Computed values

According to r2SCAN+rVV10, a Mo atom (in F5Mo; bonded to 5 F, and to O of the surface) of reacted MoF6 (split into F5MoO (with O from the slab, with no bond to the surface) and F (on Al)) on non-crystalline Al$_2$O$_3$ carrying 7.2 OH per nm² of surface (0.90 nm⁻² coverage) (remark: one small patch, and a learned potential made the glass; the surface is metastable, as it has a lower form; includes a rearrangement of the slab; other products may be lower) has a shortest Mo-F bond distance of 1.84 Å, a longest Mo-F bond distance of 2.11 Å, a Mo–O bond length to the surface of 1.66 Å and a z − z(top heavy atom of the adsorbate-free surface) of 1.2 Å. At the r2SCAN+rVV10 level, a Mo atom (in F5Mo; bonded to 5 F, and to Rh of the surface) of the adsorbed product of the step MoF6 → MoF5* + F* on clean Rh(111) (1.01 nm⁻² coverage) (remark: the product may have lower forms) shows a shortest Mo-F bond distance of 1.84 Å, a longest Mo-F bond distance of 2.04 Å, a Mo–Rh bond length to the surface of 2.25 Å and a z − z(top heavy atom of the adsorbate-free surface) of 2.2 Å.